Calculations on Ni7LiCu4 (space group No. 25) with HSE06 (remark: doubtful: it includes the strain energy of another functional's geometry) yield an energy of mixing ΔE_mix (reference states: Ni7Cu5 and Ni7Li5, both in space group Pmm2) of -13.82 meV atom⁻¹.